DFT results

Task: estimate the DFT-PBEsol result for substitutional Si on the Ge site in Na₂Ga₂GeS₆ (Fdd2) (1 in every 4 substituted).
Answer: substitutional energy -1.0 eV

Q: What does DFT-PBEsol give for LaSbP₂ (Cm)?
A: The min. optical phonon freq. at Γ (imag. as negative) is 16.83 cm⁻¹.